Computed values

compound & symmetry & system & method & remark & result \\
\hline
YCuP & I41md & - & mTASK & - & electronic DOS in a window of about ±0.2 eV centered on the Fermi energy 0.334 states/eV per atom \\
Ni$_{5}$As(110) surface & C2/m & 12.2 Å film & v2-sregTM & - & electronic DOS in a window of about ±0.2 eV centered on the Fermi energy 1.390 states/eV per atom \\
Pt2AuZn6 & C2/m & (010) surface, 5.7 Å film & GGA-PBEsol & doubtful & electronic DOS in a window of about ±0.2 eV centered on the Fermi energy 0.394 states/eV per atom \\
MnFe$_{2}$Ni(11$\bar{2}$0) surface & P3m1 & 7.3 Å film & DFT-LDA & - & electronic DOS in a window of about ±0.2 eV centered on the Fermi energy 1.082 states/eV per atom; spin polarization near the Fermi level -61.79 %; maximum local spin moment 4.185 Bohr magnetons \\
PdCo2Ge2 & P4/mbm & - & DFT-LDA & - & electronic DOS in a window of about ±0.2 eV centered on the Fermi energy 0.583 states/eV per atom \\
LaRhNiSnAs(100) surface & P4/nmm & 4.3 Å film & OFR2 & - & electronic DOS in a window of about ±0.2 eV centered on the Fermi energy 0.704 states/eV per atom \\
Sc2Pt4AlGe & Amm2 & (010) surface, 8.8 Å film & optB88-vdW & - & electronic DOS in a window of about ±0.2 eV centered on the Fermi energy 0.440 states/eV per atom \\
ZrAgAl(110) surface & Cmcm & 9.1 Å film & r2SCAN-L & - & electronic DOS in a window of about ±0.2 eV centered on the Fermi energy 0.757 states/eV per atom \\
CaY$_{2}$Au$_{2}$CuIn$_{3}$(110) surface & Amm2 & 3.6 Å film & r2SCAN+SOC & - & electronic DOS in a window of about ±0.2 eV centered on the Fermi energy 0.700 states/eV per atom \\
Zr$_{2}$PtGe & - & film, in (010) orientation,, about 8 Å thick (on the ordered crystal's own axes), with Pd for the outermost Pt & r²SCAN & - & electronic DOS in a window of about ±0.2 eV centered on the Fermi energy 0.720 states/eV per atom \\
MgZn6Ga2 & Immm & - & BLYP & - & electronic DOS in a window of about ±0.2 eV centered on the Fermi energy 0.307 states/eV per atom \\
HfTaNiSi$_{2}$(010) surface & C2/m & 7.6 Å film & DFT-LDA & - & electronic DOS in a window of about ±0.2 eV centered on the Fermi energy 0.652 states/eV per atom \\
MnNi$_{2}$Ga$_{3}$(110) surface & P4/mmm & 3.9 Å film & HSE & - & electronic DOS in a window of about ±0.2 eV centered on the Fermi energy 0.391 states/eV per atom; spin polarization near the Fermi level -27.02 %; maximum local spin moment 4.343 Bohr magnetons \\
NbAu$_{2}$(11$\bar{2}$0) surface & P6/mmm & 11.6 Å film & HLE17 & doubtful: the run may have ended in a false, metastable or unconverged electronic or spin state & electronic DOS in a window of about ±0.2 eV centered on the Fermi energy 0.858 states/eV per atom \\
ThSe & - & film, in (110) orientation,, about 10 Å thick & HSE & - & electronic DOS in a window of about ±0.2 eV centered on the Fermi energy 0.809 states/eV per atom \\
Hf$_{3}$ZrN$_{3}$(11$\bar{2}$0) surface & R3m & 8.0 Å film & GGA-PBEsol & - & electronic DOS in a window of about ±0.2 eV centered on the Fermi energy 0.540 states/eV per atom \\
NbGe & P2$_{1}$3 & - & HSE & - & electronic DOS in a window of about ±0.2 eV centered on the Fermi energy 0.315 states/eV per atom \\
TiAu$_{9}$ & C2/m & - & HSEsol & - & electronic DOS in a window of about ±0.2 eV centered on the Fermi energy 0.338 states/eV per atom \\
CaY$_{2}$As$_{2}$ & P4/mbm & - & HSE & - & electronic DOS in a window of about ±0.2 eV centered on the Fermi energy 0.142 states/eV per atom \\
CoPtNi$_{3}$Al$_{3}$(110) surface & P4mm & 10.0 Å film & DFT-LDA & - & electronic DOS in a window of about ±0.2 eV centered on the Fermi energy 0.662 states/eV per atom \\
LaNiRuGe2 & I-4m2 & (100) surface, 10.2 Å film & HSE & - & electronic DOS in a window of about ±0.2 eV centered on the Fermi energy 0.274 states/eV per atom \\
TaTi$_{2}$SiC$_{4}$(11$\bar{2}$0) surface & P3m1 & 6.5 Å film & r²SCAN & - & electronic DOS in a window of about ±0.2 eV centered on the Fermi energy 0.264 states/eV per atom \\
FeIn$_{2}$Se$_{4}$ & I$\bar{4}$2m & - & r2SCAN+rVV10 & - & electronic DOS in a window of about ±0.2 eV centered on the Fermi energy 0.083 states/eV per atom; spin polarization near the Fermi level -99.99 %; maximum local spin moment 3.436 Bohr magnetons \\
Mn$_{2}$Bi$_{3}$ & R$\bar{3}$c & - & HSE12 & - & electronic DOS in a window of about ±0.2 eV centered on the Fermi energy 0.446 states/eV per atom; spin polarization near the Fermi level -11.08 %; maximum local spin moment 4.320 Bohr magnetons \\
Sc$_{3}$Ru$_{2}$PdIn$_{3}$(10$\bar{1}$0) surface & P$\bar{6}$2m & 19.8 Å film & optB88-vdW & - & electronic DOS in a window of about ±0.2 eV centered on the Fermi energy 0.738 states/eV per atom \\
FeCu$_{8}$ & I4/mmm & - & r2SCAN+rVV10 & not the ground state & electronic DOS in a window of about ±0.2 eV centered on the Fermi energy 0.523 states/eV per atom; spin polarization near the Fermi level -44.86 %; maximum local spin moment 3.106 Bohr magnetons \\
Fe$_{2}$USi$_{2}$ & I4/mmm, tetragonal & (100)-oriented surface, 3.9 Å thick & r²SCAN & doubtful & electronic DOS in a window of about ±0.2 eV centered on the Fermi energy 0.545 states/eV per atom; spin polarization near the Fermi level -39.92 %; maximum local spin moment 2.158 Bohr magnetons \\
RuRh$_{2}$Pt & P4mm & - & DFT-LDA & - & electronic DOS in a window of about ±0.2 eV centered on the Fermi energy 1.192 states/eV per atom; average v$_{F}$ 4.325 10⁵ m/s \\
Ti5C4O & Immm & (001) surface, 15.2 Å film & HSE & - & electronic DOS in a window of about ±0.2 eV centered on the Fermi energy 0.199 states/eV per atom \\
VW$_{2}$Ge$_{3}$Si$_{3}$(110) surface & I4mm & 9.1 Å film & r²SCAN & - & electronic DOS in a window of about ±0.2 eV centered on the Fermi energy 0.611 states/eV per atom \\
Ag$_{3}$Zn$_{3}$Al(0001) surface & P6$_{3}$/m & 6.7 Å film & HSE & doubtful & electronic DOS in a window of about ±0.2 eV centered on the Fermi energy 0.292 states/eV per atom \\
YbRu$_{2}$Si$_{2}$(100) surface & I4/mmm & 6.2 Å film & BEEF-vdW & doubtful & electronic DOS in a window of about ±0.2 eV centered on the Fermi energy 0.555 states/eV per atom \\